Computed values

rhombohedral Ca2CuPd3 (space group R-3m), (20-25) facet
functional: DFT (r2SCAN)
surface energy σ: 1.15 J m-2

BaPtAs (space group P213), (520) surface
functional: DFT (r2SCAN)
surface energy σ: 0.66 J m-2

monoclinic Ag3RbSb2 (space group C2/m), (100) facet
functional: DFT (r2SCAN)
surface energy σ: 0.44 J m-2

Th2Zn17-type Fe17Y2, (11-23) facet
functional: DFT (r2SCAN)
surface energy σ: 2.04 J m-2